- SrGeF$_{6}$ in Fm$\bar{3}$m: r2SCAN shifted to the HSE06 gap direct optical absorption onset E$_{onset}$ at 10 μm⁻¹ 9.76 eV, 589 nm absorption coefficient due to k-conserving transitions 0.00 per μm, ideal solar cell efficiency for a 0.5 μm thick absorber with direct absorption only 0.0 %